Computed values

DFT (PBEsol) run on SrZrO3 with the perovskite structure, (001) film, 0% biaxial epitaxial strain, Pnma, apc ≤ bpc (remark: the same calculation in r2SCAN+rVV10 missed its lab check; r2SCAN+rVV10 missed a lab check of how strain shifts anatase's soft mode) finished: frequency of the soft mode polarized along c = 98 cm-1, soft-mode fraction of the ionic dielectric tensor component ε_ion,cc = 0.11